Calculations on Mg2Hg4SeS5 (space group P1) with r2SCAN+rVV10+SOC yield a ΔHf of -0.72 eV atom⁻¹.
With WC, we obtain for Cu3AgHg2Sn2Te8 (space group C2) (remark: doubtful: it includes the strain energy of another functional's geometry) a ΔHf of -0.03 eV atom⁻¹.
Calculations on Ti2Ni2Zn3 (space group R-3m) with r2SCAN yield a ΔHf of -0.31 eV atom⁻¹.
Calculations on MgPb7Se8 (space group C2/m) with r2SCAN+rVV10 (remark: doubtful: it includes the strain energy of another functional's geometry) yield a ΔHf of -0.77 eV atom⁻¹.